First-principles data

- cubic O3SrTi [Pm-3m], Ti-site Co (Co_Ti): r²SCAN with HSE06 band edges (remark: this method missed its lab check) maximum stable charge state, q_max 2 e
- alpha-GeTe [R3m], interstitial As: HSE06 hybrid DFT (remark: a lower state may be missing; a charge may not be stable; this method missed its lab check) maximum stable charge state, q_max 1 e